Sn4SSe3 in Pm
functional: rev-vdW-DF2
harmonic average of the effective mass of holes over crystal directions: 0.299 m_0

rhombohedral GaSc₄N₅ in #166
functional: DFT (PBEsol)
remark: doubtful: the gap is so narrow that the bands may be inverted
harmonic average of the effective mass of holes over crystal directions: 0.608 m_0

trigonal NaCsI₂ in #164
functional: DFT (PBE)
harmonic average of the effective mass of holes over crystal directions: 1.045 m_0
Hill-averaged shear modulus GH: 4.96 GPa
modulus of elasticity (Hill average): 12.93 GPa
elastic stiffness constant C11: 15.98 GPa
elastic stiffness constant C12: 7.51 GPa

orthorhombic Ta₂LiNaO₆ in #38
functional: DFT (PBE)
remark: doubtful
harmonic average of the effective mass of holes over crystal directions: 1.721 m_0

trigonal GaIn₃Se₃S in #156, +0.75% isotropic strain within the (0001) plane
functional: PBE+D3(BJ)
harmonic average of the effective mass of holes over crystal directions: 0.131 m_0
energy relative to the unstrained structure: 0.782 meV/atom
mean in-plane stress (negative in compression): 0.627 GPa

GeBi3SbTe7 in P3m1, at 4 GPa
functional: rev-vdW-DF2
remark: doubtful: the gap is so narrow that the bands may be inverted
harmonic average of the effective mass of holes over crystal directions: 0.024 m_0

trigonal AlAuS₂ in #164
functional: DFT (PBEsol)
remark: doubtful: the gap is so narrow that the bands may be inverted
harmonic average of the effective mass of holes over crystal directions: 0.585 m_0

rhombohedral GeBi₂Te₄ in #166, 3 GPa
functional: rev-vdW-DF2
harmonic average of the effective mass of holes over crystal directions: 0.042 m_0

monoclinic MoWCa₂O₈ in #5, uniaxial ε_[010] = -3.6%, ε⊥ = 0
functional: optB88-vdW
harmonic average of the effective mass of holes over crystal directions: 3.211 m_0

Sr2TiMnO6 in Fm-3m, +5.4% shear strain between [001] and [110]
functional: DFT (PBE)
remark: doubtful
harmonic average of the effective mass of holes over crystal directions: 2.850 m_0

trigonal AlGaN₂ in #156, under biaxial strain of -1.5% in the (0001) plane, other dimensions fixed
functional: DFT (PBE)
harmonic average of the effective mass of holes over crystal directions: 0.705 m_0
energy relative to the unstrained structure: 7.791 meV/atom
mean in-plane stress (negative in compression): -7.497 GPa

Cu3TaTe4 in P-43m
functional: DFT (PBE)
harmonic average of the effective mass of holes over crystal directions: 0.431 m_0